tetragonal TiPbO3 [P4mm] by GW (G0W0 from LDA) → calculated E_g^dir 3.751 eV
magnesium lanthanum chromium oxide MgLa2CrO6 [R-3] by PBE+U → DOS near E_F (about ±0.2 eV) 0.474 states/eV per atom, near-E_F spin polarization 100 %, max. atomic spin moment m_s 2.215 μB